| crystal | space group | case | theory | mean electronic relative permittivity | long-wavelength refractive index (mean over directions) |
|---|---|---|---|---|---|
| Zr₃GeO₈ | I4̄2m, tetragonal | +2% biaxial strain in (110), no Poisson relaxation | r2SCAN+D3(BJ)-ATM | 4.802 | 2.191 |
| Rb₄HICl₂ | Cmmm, orthorhombic | - | DFT (PBEsol) | 2.673 | 1.635 |